Formula	Symmetry	Theory	Result
Cs$_{2}$ThCl$_{6}$	Fm-3m	r2SCAN+rVV10	frequency of the most intense Raman mode above 50 cm⁻¹ 124 cm⁻¹; Raman scattering efficiency of the strongest peak above 50 cm⁻¹ 238.2 10⁻⁹ per cm and steradian; Raman efficiency summed over all non-longitudinal modes above 50 cm⁻¹ 336.6 10⁻⁹ per cm and steradian; contribution of the strongest Raman mode to the total peak area above 50 cm⁻¹ (without longitudinal optical modes) 71 %; highest zone-centre vibrational wavenumber excluding the longitudinal-optical (LO) shift 308 cm⁻¹
(S$_{2}$Cl$_{2}$)(POCl$_{3}$)	P1	r2SCAN+D4	frequency of the most intense Raman mode above 50 cm⁻¹ 120 cm⁻¹; Raman scattering efficiency of the strongest peak above 50 cm⁻¹ 296.3 10⁻⁹ per cm and steradian; Raman efficiency summed over all non-longitudinal modes above 50 cm⁻¹ 1892.9 10⁻⁹ per cm and steradian; contribution of the strongest Raman mode to the total peak area above 50 cm⁻¹ (without longitudinal optical modes) 16 %; highest zone-centre vibrational wavenumber excluding the longitudinal-optical (LO) shift 1279 cm⁻¹
Ga(SO$_{4}$)F	Cm	r2SCAN+rVV10	frequency of the most intense Raman mode above 50 cm⁻¹ 1025 cm⁻¹; Raman scattering efficiency of the strongest peak above 50 cm⁻¹ 39.2 10⁻⁹ per cm and steradian; Raman efficiency summed over all non-longitudinal modes above 50 cm⁻¹ 164.4 10⁻⁹ per cm and steradian; fraction of the total integrated Raman intensity in the strongest peak 24 %; highest zone-centre vibrational wavenumber excluding the longitudinal-optical (LO) shift 1164 cm⁻¹
SbCl$_{5}$·H$_{2}$O	P1	r2SCAN+D4	frequency of the most intense Raman mode above 50 cm⁻¹ 478 cm⁻¹; Raman scattering efficiency of the strongest peak above 50 cm⁻¹ 1121.5 10⁻⁹ per cm and steradian; Raman efficiency summed over all non-longitudinal modes above 50 cm⁻¹ 2704.7 10⁻⁹ per cm and steradian; contribution of the strongest Raman mode to the total peak area above 50 cm⁻¹ (without longitudinal optical modes) 41 %; highest zone-centre vibrational wavenumber excluding the longitudinal-optical (LO) shift 3771 cm⁻¹
AcTaO$_{4}$	I4$_{1}$/a	r²SCAN	frequency of the most intense Raman mode above 50 cm⁻¹ 836 cm⁻¹; Raman scattering efficiency of the strongest peak above 50 cm⁻¹ 195.8 10⁻⁹ per cm and steradian; Raman efficiency summed over all non-longitudinal modes above 50 cm⁻¹ 649.8 10⁻⁹ per cm and steradian; contribution of the strongest Raman mode to the total peak area above 50 cm⁻¹ (without longitudinal optical modes) 30 %; highest zone-centre vibrational wavenumber excluding the longitudinal-optical (LO) shift 836 cm⁻¹